Calculated properties

With PBEsol+D3, we obtain for Cd4STe2Se [Pmm2] a hole mass (harmonic mean over directions) of 0.134 m_e.